| compound | symmetry | theory | result |
|---|---|---|---|
| La2SeS | R-3m | r²SCAN+rVV10 | elastic constant (C11) 131 GPa; elastic constant (C12) 45.5 GPa; elastic constant (C13) 64.2 GPa; elastic constant (C33) 112 GPa; elastic constant (C44) 64.8 GPa; elastic constant (C14) 30.8 GPa |
| BaGd2O4 | Pnma | r2SCAN meta-GGA | gap slope with pressure -4.5 meV/GPa; computed gap slope with log volume 0.52 eV; computed least direct gap slope with log volume 0.52 eV; log moment slope with log volume 0.02; hydrostatic bulk modulus 115 GPa |
| Nb$_{2}$RhPd$_{6}$ | C2/m | r2SCAN meta-GGA | interband ε2 (3 eV) 25; interband ε2 (5 eV) 7.5 |
| LiCuPtO4 | Imma | r2SCAN meta-GGA | electron density of states mass 6.0 m_e; effective density of conduction states at 300 K 3.7e+20 per cm³; distance to the next conduction band of its spin 0.02 eV; hole mass 1.7 m_e; hole density of states mass 2.2 m_e; effective density of valence states at 300 K 8e+19 per cm³ |
| BaPd$_{2}$As$_{2}$ | P2$_{1}$/m | r2SCAN meta-GGA | mean Bader basin volume (Ba) 24.3 Å³; mean Bader basin volume (Pd) 19.7 Å³; mean Bader basin volume (As) 21.1 Å³ |
| ZrPtZn11 | C2/m | r2SCAN meta-GGA | bulk modulus 116 GPa |
| Pm7RhBr12 | R-3 | r²SCAN+rVV10 | volume 32 Å³/atom |
| Sn$_{5}$O(PO$_{4}$)$_{6}$ | R-3 | r2SCAN meta-GGA | energy above hull 58 meV/atom; cohesive energy 5.11 eV/atom; density 3.66 g/cm³; formation energy with spin-orbit coupling -2.115 eV/atom |
| Cu3AuAl2 | C2/m | r2SCAN meta-GGA | absorption of a small sphere in water (400 to 700 nm) 16 μm²/μm³; absorption of a small sphere in water (700 to 1350 nm) 3.8 μm²/μm³ |
| VMnRuGa | F-43m | r2SCAN meta-GGA | reflectance (450 nm) 54 %; reflectance (550 nm) 55 %; reflectance (633 nm) 59 %; reflectance (650 nm) 60 % |
| Sm(NH$_{2}$SO$_{3}$)$_{3}$·H$_{2}$O | P-1 | r²SCAN+rVV10 | mean Bader charge (Sm) 2.40 e; mean Bader charge (N) -1.39 e; mean Bader charge (H) 0.51 e; mean Bader charge (S) 3.92 e; mean Bader charge (O) -1.41 e |
| ZrNI | R-3m | r²SCAN shifted to the HSE06 gap with spin–orbit coupling | computed onset above band gap 1.45 eV; onset of direct absorption at 10 per μm 3.16 eV; direct absorption at 589 nm 0.00 per μm; efficiency of an ideal solar cell 0.5 μm thick by direct absorption 4.1 % |
| HfMoCr | Imma | r2SCAN meta-GGA | nearest neighbours (Cr–Cr) 2.58 Å; nearest neighbours (Mo–Mo) 2.59 Å; nearest neighbours (Hf–Mo) 3.04 Å |
| PrCuSb$_{2}$ | P4/nmm | r2SCAN meta-GGA | wavelength (dip in reflectance) 490 nm; reflectance (dip in reflectance) 45 % |
| Ca$_{4}$Au$_{2}$Ge | R-3m | r2SCAN meta-GGA | reflectance (450 nm) 58 %; reflectance (550 nm) 67 %; reflectance (633 nm) 61 %; reflectance (650 nm) 61 % |
| C18H12N2O6 | P-1 | r²SCAN with spin–orbit coupling | valence spin splitting 0.00 meV; valence spin splitting coefficient α 0.00 eV Å; conduction spin splitting 0.00 meV; conduction spin splitting coefficient α 0.00 eV Å |